First-principles data

DFT-r2SCAN gives NiPY2 (Amm2) a density of states within about 0.2 eV of the Fermi level of 0.689 states/eV per atom, a mean Fermi velocity of 2.630 10⁵ m/s, a Drude plasma energy (mean over directions) of 2.855 eV and a resistivity times mean free path, ρλ (mean over directions) of 21.31 10⁻¹⁶ Ω m².
DFT-PBEsol predicts that CdHgMg2Se4 (Pm) has a volume of 28.1 Å³/atom.
PET-OMAD-S (machine-learned potential) gives Ge9Si (I-4m2) a volume of 22.5 Å³/atom.
DFT-HSE06 predicts that CN2Zr3 (P-3m1) has a density of states within about 0.2 eV of the Fermi level of 0.255 states/eV per atom.
DFT-r2SCAN predicts that CaSSe2Sr2 (C2/c) has a hole mass (harmonic mean over directions) of 0.541 m_e, a highest zone-centre vibration of the computed cell of 230.2 cm⁻¹ and an energy of mixing from Sr3SSe2 and Ca3SSe2 in the Immm structure of 14.23 meV/atom.
DFT-PBEsol gives Li6AsBi (P-6m2) an energy of formation of -0.61 eV/atom.
MACE-MPA-0 (machine-learned potential) gives Gd6O12Te (R-3) a volume of 14.5 Å³/atom.
DFT-PBEsol predicts that Ga4Se7Sr (C2/c) (remark: doubtful) has a mean electronic relative permittivity of 7.027 and a long-wavelength refractive index (mean over directions) of 2.651.
DFT (LDA) predicts that AuPdZr4 (I422) has a volume of 19.6 Å³/atom.
DFT-HSE06 predicts that Hg3Se4Zn (R3m) (under biaxial strain of -1% in the (11-20) plane) has a volume of 27.5 Å³/atom.
N12-SX predicts that AlAsGaN (P222_1) (under biaxial strain of +2% in the (010) plane) (remark: doubtful: the average over energy may be far from the value at the Fermi level itself, and can even change the other way) has a density of states within about 0.2 eV of the Fermi level of 0.052 states/eV per atom.
SevenNet-l3i5 (machine-learned potential) gives Zn4SSeTe2 (P3m1) a shear modulus (Hill average) of 18.32 GPa, a Young's modulus (Hill average) of 48.94 GPa, an elastic constant C11 of 72.09 GPa, an elastic constant C12 of 41.07 GPa, an elastic constant C13 of 31.86 GPa and an elastic constant C33 of 93.64 GPa.
r2SCAN+SOC predicts that β-niobium subcarbide has a volume of 14.0 Å³/atom.
DFT-PBEsol gives AgCuIn2Ni2 (P3m1) an energy of formation of 0.01 eV/atom.
DFT-r2SCAN predicts that IrLiSe2 (R-3m) (+3% biaxial (11-20) strain at constant perpendicular cell length) has an energy relative to the unstrained cell of 14.14 meV/atom and a mean in-plane stress, positive in tension of 3.807 GPa.
r2SCAN+D3(BJ)-ATM gives ScNbO4 (I41/a) a hole mass (harmonic mean over directions) of 1.857 m_e.
LDA (VWN) predicts that YLaAl2Si2 (P-3m1) has a computed band gap of 0.00 eV.
SevenNet-l3i5+D3(BJ) (machine-learned potential) gives HfS4Se (P-1) (remark: doubtful: it relaxed to a cell whose proportions differ from the given one's by over 8%) a volume of 20.2 Å³/atom.
rVV10 predicts that BrCl2Ga (C2/m) (external pressure of 1.5 GPa) has a lowest optical phonon at the zone centre (negative if imaginary) of 18.21 cm⁻¹.
DFT-PBEsol gives Hf2Ta2CN2 (Imm2) a volume of 12.5 Å³/atom.
DFT-r2SCAN predicts that ZrV3C4 (Pm-3m) has a density of states within about 0.2 eV of the Fermi level of 0.549 states/eV per atom.
PET-OMat-S (machine-learned potential) gives MoNi (P4/nmm) an energy of formation of 0.07 eV/atom.
DFT-PBEsol gives Li5YO4 (C2/m) (remark: doubtful) a hole mass (harmonic mean over directions) of 1.242 m_e.
PET-MAD-S 1.6+D3(BJ) (machine-learned potential) predicts that LiTaRuSi (F-43m) has a longitudinal speed of sound in a polycrystal of 5.635 km/s, a transverse speed of sound in a polycrystal of 3.008 km/s and an elastic Debye temperature of 421.3 K.